First-principles data

monoclinic C17H17N3O2S in P21 by r2SCAN+rVV10 => mean atoms-in-molecules (AIM) charge on C -0.03 e, mean atoms-in-molecules (AIM) charge on H 0.07 e, mean atoms-in-molecules (AIM) charge on O -1.38 e, mean atoms-in-molecules (AIM) charge on N -0.16 e, mean atoms-in-molecules (AIM) charge on S 2.65 e